Computed values

Task: estimate the hybrid DFT (HSE06) result for AuAsTe (Pca21).
Answer: calculated minimum vertical gap between the valence and conduction bands 0.92 eV

Q: What does DFT (r2SCAN) give for CsNaTiO3 (I4mm)?
A: The E_form is -2.51 eV/atom.

Q: What does DFT-PBEsol give for beta-B2O3 (Cmc21) (remark: without LO-TO splitting)?
A: The highest Γ-point phonon frequency is 1241 1/cm.

Q: What does r2SCAN+rVV10 give for KCu3Te2 (potassium copper telluride) (C2/m)?
A: The calculated Kane energy parameter of the lowest vertical band-to-band transition is 0.06 eV.

Q: What does HSE06+D3 give for InBr (indium bromide) (I41/amd)?
A: The net spin moment is 0.00 Bohr magnetons per atom.

Q: What does r2SCAN, from the Fermi surface give for the Ca-Pt compound Ca5Pt3 (I4/mcm)?
A: The average plasma frequency is 2.67 eV.

Q: What does r2SCAN+D4 give for BiThO2(IO4) (Pc)?
A: The static relative permittivity is 41.8.

Task: estimate the DFT (r2SCAN) result for AuCrSe4 (gold chromium selenide) (P2/m).
Answer: mass per unit volume 6.89 g/cm^3, E_compound − E_competing phases -15 meV atom⁻¹ and energy of cohesion 3.24 eV/atom

Task: estimate the DFT (r2SCAN) result for AlAgSiTe4 (Pc).
Answer: calculated energy gap 1.52 eV

Task: estimate the DFT (r2SCAN) result for YSiH (Cmcm).
Answer: plasma energy ħω_p (r2SCAN) 3.48 eV, r2SCAN square-wire resistivity ρ (w = 8 nm, T = 300 K) 32.5 micro-ohm cm, electron-phonon resistivity at 77 K in the Ziman approximation 2.23 micro-ohm cm, phonon-limited (1/ρ)(dρ/dT) at room temperature from r2SCAN 0.434 % per K, Drude relaxation time at room temperature (r2SCAN) 21.9 fs and maximum-to-minimum directional resistivity ratio from the r²SCAN functional 2.52

Task: estimate the r2SCAN+rVV10 result for CsAuSe (Cmcm).
Answer: frequency of the softest optical mode at the Brillouin-zone center 14 1/cm and highest zone-centre phonon wavenumber with the longitudinal-optical (LO) correction 240 1/cm

Q: What does DFT (r2SCAN) give for CsZn4As3 (cesium zinc arsenide) (P-43m)?
A: The net spin moment is 0.00 Bohr magnetons per atom.

Q: What does HSE06+D3 give for TlGaSe2 (thallium gallium selenide) (I4/mcm)?
A: The net spin moment is 0.00 Bohr magnetons per atom.

Task: estimate the DFT (r2SCAN) result for LiSc2Be6P6 (lithium scandium beryllium phosphide) (P-31m).
Answer: E_form -0.77 eV/atom

Task: estimate the rev-vdW-DF2 result for Li2HfF6 (P-31m).
Answer: E_form -3.57 eV/atom

Task: estimate the DFT (r2SCAN) result for KMg2Zn2As3 (potassium magnesium zinc arsenide) (R-3m).
Answer: net spin moment 0.00 Bohr magnetons per atom

Task: estimate the hybrid DFT (HSE06) result for MoLiO3F (P21/m).
Answer: calculated energy gap 4.81 eV

Task: estimate the hybrid DFT (HSE06) result for NaMgH3 (Pm-3m).
Answer: calculated minimum vertical gap between the valence and conduction bands 6.17 eV

Q: What does DFT (r2SCAN) give for Na3ScBr6 (sodium scandium bromide) (P-31c)?
A: The mass per unit volume is 3.29 g/cm^3, the E_compound − E_competing phases is 6 meV atom⁻¹ and the energy of cohesion is 3.39 eV/atom.

Q: What does DFT (r2SCAN) give for LuMo6Se8 (lutetium molybdenum selenide) (R-3)?
A: The E_form is -0.80 eV/atom.

Task: estimate the r2SCAN+rVV10 result for NaMnSb (sodium manganese antimonide) (Cmcm).
Answer: electron density-of-states effective mass 1.85 m0, lightest principal electron mass 0.74 m0, heaviest principal electron mass 1.81 m0, splitting between the lowest and next conduction bands at the conduction band minimum 0.17 eV, hole density-of-states effective mass 1.46 m0 and minimum eigenvalue of the hole effective-mass tensor 0.20 m0

Q: What does a learned potential, on a structure that the potential relaxed and DFT didn't give for Mg3Ir2H6 (C2/m)?
A: The volume after relaxation with a machine-learning interatomic potential instead of DFT is 9.80 Å³/atom, the ΔE_f with both energy and relaxation from an ML potential instead of DFT is -0.282 eV/atom and the ML-potential decomposition energy (negative if stable, structure relaxed by the potential and not by DFT) is 91 meV atom⁻¹.

Q: What does r2SCAN+rVV10 give for TiH (titanium hydride) (Fm-3m)?
A: The E_form is -0.39 eV/atom.

Task: estimate the r2SCAN+rVV10 result for Rb3BiBr6 (P42/m).
Answer: static relative permittivity 11.1